## Se5 Ta1 Te3 W3 in Pm
PBE+D3(BJ) results
computed E$_{gap}$: 0.0 eV

## Pt3IrSi4 in Cm
SCAN results
DOS near E$_{F}$ (about ±0.4 eV): 0.215 states/eV per atom

## Mo3 Re1 S8 in Pmm2, -3% strain applied along the [100] axis
PBE+D3(BJ) results
distance from molybdenum to the furthest atom in its first coordination sphere: 2.451 angstrom
strain averaged over the two transverse directions: 0.671 %

## Al8 La2 Mn1 in P4/mmm
MACE-MPA-0 (machine-learned potential) results
isotropic shear modulus μ (Hill approximation): 55.85 GPa
VRH Young's modulus: 133.3 GPa
C$_{11}$: 144.3 GPa
C$_{12}$: 30.03 GPa
C$_{13}$: 40.33 GPa
C$_{33}$: 142.4 GPa

## Mo1 N6 W5 in Imm2, biaxially strained by +3% in the (001) plane
r2SCAN results
average volume per atom: 11 Å³ per atom

## Br1 P1 Rb1 Sc1 in R3m
r2SCAN results
formation energy per atom: -1.5 eV/atom

## Ge1 O8 Si1 Zr2 in I$\bar{4}$, -1% strain applied along the [100] axis
LDA results
c-axis lattice parameter: 10.43 angstrom
theoretical density: 5.770 g/cm^3
mean NN distance: 1.777 angstrom
shortest bond length from Zr to its first coordination sphere: 2.093 angstrom
distance from zirconium to the furthest atom in its first coordination sphere: 2.287 angstrom
strain averaged over the two transverse directions: 0.345 %

## N3 Nb2 Ta1 in Amm2, -1.5% strain applied along the [100] axis
PBEsol results
average volume per atom: 11 Å³ per atom